With DFT-PBEsol, we obtain for MgIrSn2 (Cmcm) (-3% [001] uniaxial strain) a volume of 20.0 Å³/atom.